Simulation summary

## orthorhombic TiNiSi$_{2}$ (Pmn2$_{1}$, orthorhombic)
DFT (PBE) results
volume: 13 Å³ per atom